We ran PBEsol on a Ba substitutional on Cs in CaCsHF2 in #123 (sublattice concentration 1/8) and found that its substitutional energy is 1.17 eV.

We ran r²SCAN+rVV10 on La substituting for Ba (5-fold site) in Ba2OFAt in C2/m (1 in 12) and found that its substitutional energy is 0.04 eV.

We ran PBEsol on a N substitutional on O (next to 2 Pb) in PbK2O3 in #36 (sublattice concentration 1/18) and found that its substitutional energy is 4.72 eV.

When a Sc substitutional on Zr in InZr2N MAX phase (sublattice concentration 1/16) is calculated with PBEsol, the substitutional energy is -0.27 eV.

When a Ta substitutional on Mo in A15 Mo3Ge (sublattice concentration 1/24) is calculated with HSE06, the substitutional energy is -0.46 eV.

When a Sb substitutional on Ti in TiAgScS4 in #74 (sublattice concentration 1/4) is calculated with rMS-RPBEl (remark: doubtful: it includes the strain energy of another functional's geometry), the substitutional energy is 3.53 eV.

When a Cu substitutional on Co (next to 4 B, 2 Co and 9 Fe) in NiCo4Fe3B4 in #38 (sublattice concentration 1/12) is calculated with r2SCAN, the substitutional energy is 0.94 eV.

When a Sb substitutional on Se in HfSeH2 in #160 (sublattice concentration 1/16) is calculated with BLYP (remark: doubtful: it includes the strain energy of another functional's geometry), the substitutional energy is 2.68 eV.

When an I substitutional on Te in ZnHgSTe in #186 (sublattice concentration 1/8) is calculated with LDA (remark: doubtful: it includes the strain energy of another functional's geometry), the substitutional energy is -0.14 eV.

We ran PBEsol on a Ga substitutional on Fe in cubic perovskite FeSrO3 (sublattice concentration 1/7) and found that its substitutional energy is -0.43 eV.

We ran r2SCAN on Se substituting for I in Ba2AgO6I in R-3 (1 in 4) (remark: doubtful) and found that its substitutional energy is 0.43 eV.

When Pb substituting for Sb in AgSbTe2 in I41/amd (1 in 8) is calculated with r²SCAN+rVV10 (remark: doubtful), the substitutional energy is -0.72 eV.

We ran PBEsol on an Ag substitutional on Ti in InTi3N in #166 (sublattice concentration 1/21) and found that its substitutional energy is 2.26 eV.

When a vanadium substitutional on Ti in TiK2O3 in #63 (sublattice concentration 1/6) is calculated with r2SCAN, the substitutional energy is 1.91 eV.

When Mn substituting for Hf in Hf3VC4 in Pm-3m (1 in 12) is calculated with r2SCAN, the substitutional energy is 2.88 eV.

When an Ag substitutional on Pt (14-fold site) in Pt3Sc2Ca in #123 (sublattice concentration 1/12) is calculated with BEEF-vdW (remark: doubtful), the substitutional energy is 1.68 eV.

We ran r2SCAN on a Sb substitutional on Bi in CuAu-type BiLi (sublattice concentration 1/16) and found that its substitutional energy is -0.06 eV.

We ran HSE06 on a N substitutional on O in AlGaO2 in #166 (sublattice concentration 1/14) and found that its substitutional energy is 4.91 eV.

When Zn substituting for Ga (site 1 of 5) in Ga5AlN5As in P3m1 (1 in 20) is calculated with PBEsol (remark: doubtful), the substitutional energy is 0.31 eV.

When a C substitutional on N (5-fold site) in Mg3N2 in #194 (sublattice concentration 1/28) is calculated with rev-vdW-DF2 (remark: doubtful: it includes the strain energy of another functional's geometry), the substitutional energy is 4.55 eV.

When an In substitutional on Al in Al2CS in #115 (sublattice concentration 1/16) is calculated with LDA (remark: doubtful: it includes the strain energy of another functional's geometry), the substitutional energy is 1.66 eV.

We ran rVV10 on an As substitutional on Se (next to 1 Ti and 2 Zr) in TiZrSe4 in #10 (sublattice concentration 1/16) and found that its substitutional energy is 1.62 eV.

We ran HSE06 on a Sc substitutional on Y in ZnPdY in #157 (sublattice concentration 1/9) and found that its substitutional energy is 0.27 eV.

When a Pt substitutional on Cu in AlCu2Ti3 in #123 (sublattice concentration 1/8) is calculated with optB88-vdW (remark: doubtful: it includes the strain energy of another functional's geometry), the substitutional energy is -1.77 eV.